| Crystal | Space group | Case | Functional | Remark | Mean electron effective mass [m_e] |
|---|---|---|---|---|---|
| BiLaBaCl8 | C2 | - | AM05 | doubtful | 1.07 |
| Bi2Te3 | R-3m | nanosheet, layer count 3 | LDA | - | 0.07 |
| HfZnO3 | R3c | - | PW91 | - | 0.40 |
| GaAlInN3 | Cc | - | PBE | - | 0.19 |
| perovskite BaZrS3 | Pnma | - | r²SCAN | - | 0.33 |
| Mo2S3Te | Cm | sheet, 1 layer | r2SCAN+D3(BJ) | - | 0.49 |
| Ca4IBr7 | Cm | - | r²SCAN | - | 0.77 |
| SnSiGe4N8 | Pm | - | PBEsol | - | 0.26 |
| PbSnI6 | R3 | - | r2SCAN+D3(BJ) | - | 0.89 |
| Ti2Hf2N4Br3Cl | Pm | - | LDA | doubtful | 0.44 |
| WSeTe | Pnnm | - | LDA | - | 0.44 |
| Li4Ag4SO3 | Imm2 | - | PBEsol | - | 0.50 |
| In2ScYN4 | Pmm2 | - | PBEsol | - | 0.22 |
| MoW3Se5STe2 | Pm | - | PBE+D3(BJ) | - | 0.61 |
| Mg2PCl | P-6m2 | - | GLLB-SC | - | 0.37 |
| IrSbS | Pmn21 | - | revPBE | - | 0.46 |
| Pb3CdO4 | P4mm | nanosheet, number of layers: 1 | rev-vdW-DF2 | - | 0.54 |
| W2Zn2Ca3SrO12 | P1 | - | vdW-DF-C09 | doubtful | 1.94 |
| AlInO3 | R3c | - | PBEsol | - | 0.28 |
| InGa3N4 | Cm | - | mBJ | - | 0.20 |
| BiSbS3 | Cm | - | PBE+D3(BJ) | - | 0.23 |
| Al4GaB7N12 | P3m1 | - | PBEsol | - | 0.44 |
| MoSTe | - | nanosheet | LDA | doubtful | 0.63 |
| Al4AsP3 | P-43m | - | LAK | - | 0.32 |